Calculated properties

## C2H2 adsorbed on the clean, buckled-dimer Ge(100)-p(2×2) surface, intact molecule, surface coverage 0.78 nm^-2
r2SCAN+rVV10 results
adsorption-induced vacuum level shift: -0.24 eV

## the gas-phase dissociative electron attachment e⁻ + Ti(SMe)4 → Ti(SMe)3⁻ (rearranged) + SMe
B2GP-PLYP-D3(BJ)//ωB97X-D3(BJ) results
remark: not checked against measurements
0 K thermochemical limit for the reaction: 2.14 eV

## α-AlF3(01-12) plus one AlF3 unit, ligand transfer F* + Sn(acac)2 → acac* + SnF(acac), which hands acac to the added Al atom (originally bonded to 5 F), surface area of 1.92 nm² per cell
HSE06-D3(BJ)//r2SCAN+rVV10 results
remark: not checked against measurements; the product has a lower form
ΔE (separated reactants → separated products): -0.46 eV
E_des of the gaseous product: 1.60 eV

## bare Mo(110), N atom (in NH2; bonded to 2 H, and to 2 Mo of the surface; one of 2 alike) of the adsorbed product of the step N2H4 → NH2* + NH2* (N2H4 dissociates at its N-N bond), coverage 0.89 per nm²
RPBE ΔSCF on r2SCAN+rVV10 geometries results
remark: not checked against measurements; the product may have lower forms
N 1s core-level shift (CLS) referenced to N with 2 H and one N as neighbors in the free N2H4 molecule, with the surface's pre-adsorption work function added: -3.40 eV

## gas-phase dissociative ionization e⁻ + ZrEtCl3 → ZrCl3⁺ + C2H5 + 2 e⁻
ωB97M-V//ωB97X-D3(BJ) results
remark: not checked against measurements
0 K thermochemical limit for the reaction: 10.69 eV

## amorphous SiO2 with 4.1 OH/nm², reaction Ru(C6H6)(chd) → Ru(C6H6)* + chd (Ru(C6H6)(chd) = (benzene)(1,3-cyclohexadiene)ruthenium) at a full inhibitor layer of acetic acid (bound by AcOH + OH* → C2H3O2* + H2O; 3.4 per nm²), A = 1.45 nm² per cell
r2SCAN+rVV10 results
remark: not checked against measurements; from a constrained structure, not a true saddle; one patch of a glass that a learned potential made; the constraint may raise the top; the products lie above the transition state; the slab has a lower form
ΔETS (vs. separated reactants): 2.28 eV
TS energy on the inhibited surface relative to that on the uninhibited surface, each at its best site: 1.67 eV

## Si-I, defect pair of a substitutional Zn atom and a Fe interstitial defect, charge -1, spin 3/2, about C3v symmetry, nucleus: Si with 4 Si at 2.35 to 2.36 Å, 4.61 Å from the atom with the most spin, mean of 3 alike
DD-PBE0 on HSE06 geometries results
remark: the isotropic part lacks core polarization
²⁹Si isotropic hyperfine coupling constant: -1.99 MHz
A_dip(²⁹Si) (A∥ = A_iso + 2A_dip): -0.39 MHz

## isolated neutral Ge–Se diatomic system, lowest state found, E(AB) − E(A) − E(B)
scalar-relativistic ωB97M-V results
remark: not checked against measurements
interatomic potential at 0.6 Å: 974.0 eV
interatomic potential at 0.7 Å: 555.0 eV
interatomic potential at 0.8 Å: 314.2 eV
interatomic potential at 0.9 Å: 186.5 eV
interatomic potential at 1 Å: 115.1 eV
interatomic potential at 1.1 Å: 72.55 eV

## c-BP, Ni interstitial defect
DD-RSH-CAM results
remark: a lower state may be missing; this method missed its lab check on levels
emission bandwidth at 300 K for hole capture by a center of charge 0: 0.23 eV

## hydroxylated monoclinic HfO2(001) surface (7.6 bridging OH/nm²), reacted acetic acid (split into C2H3O2 (on Hf) and H (on O)), θ = 0.95 nm⁻²
r2SCAN on r2SCAN+rVV10 geometries results
remark: other products may be lower
adsorbate-induced VL shift vs. the surface before adsorption: -0.14 eV

## the gas-phase reaction Si(OMe)3(OCH2CF3) → Si(OMe)3 + OCH2CF3
a collision-limit estimate on PBE0-D3(BJ) results
remark: not checked against measurements
common logarithm of an upper bound on the high-pressure-limit rate constant in s⁻¹ at 200 °C: -34.6
common logarithm of an upper bound on the high-pressure-limit rate constant in s⁻¹ at 300 °C: -24.9
common logarithm of an upper bound on the high-pressure-limit rate constant in s⁻¹ at 400 °C: -18.2

## a-In-Zn-O (cation ratio In:Zn = 1:2), Zn atom (neighbours O at 1.94, 1.95 and 1.96 Å; H at 1.78 Å; nearest metal Zn at 3.12 Å; 1.78 Å from the defect) at an O vacancy holding two H (charge 0; as two H on metals; the missing O was bonded to 4 In; nearest metals In at 2.3 Å, In at 2.6 Å, In at 2.6 Å, In at 2.8 Å and Zn at 3.0 Å)
HSE06 ΔSCF on r2SCAN geometries results
remark: not checked against measurements; a learned potential made the glass
Zn 2p core-level binding energy shift relative to the Zn average in the defect-free film: 0.10 eV

## gaseous GeMe2(tBu), name: (tert-butyl)dimethylgermanium
binary-encounter-Bethe (BEB) theory on Hartree-Fock orbitals with an ωB97M-V threshold results
remark: not checked against measurements
σ_max (total electron-impact ionization): 20.3 Å²
position of the maximum in the electron ionisation cross-section: 70 eV

## gas-phase dissociation SiF3(NHtBu) → SiF3 + NHtBu
B2GP-PLYP-D3(BJ)//ωB97X-D3(BJ) results
remark: not checked against measurements
bond dissociation energy D_0: 4.85 eV

## amorphous-phase In2O3, O atom (bonded to 4 In; 3.35 Å from the defect) at interstitial H (charge -1; as H on metal; nearest metals In at 1.8 Å, In at 1.9 Å, In at 3.2 Å, In at 3.3 Å and In at 3.4 Å)
DFT (r2SCAN) results
remark: not checked against measurements; a learned potential made the glass; usually not the lowest form at this charge; includes a lasting rearrangement of the glass; without the cell's charged background, about 0.2 eV higher per unit of positive charge; with the core hole its sign may differ
initial-state O 1s core-level binding energy shift relative to the O average in the defect-free film: 0.53 eV
ΔEB(O 1s, initial state) with respect to the same site in the defect-free cell: -0.07 eV

## amorphous-phase InGaZnO4, H atom (neighbours Ga at 1.63 Å (which has 3 O), Zn at 1.83 Å (4 O); nearest O at 2.58 and 2.66 Å) at an O vacancy holding two H (charge +2; as one H on metal and a hydroxyl; the missing O was bonded to 1 In, 1 Ga and 1 Zn; nearest metals Zn at 1.9 Å, Ga at 2.0 Å, In at 2.5 Å, Ga at 2.7 Å and Ga at 3.1 Å)
LAK on r2SCAN geometries results
remark: such values missed their lab check, which had only other elements; a learned potential made the glass
²H quadrupole coupling constant C_Q: 0.057 MHz
quadrupolar asymmetry: 0.52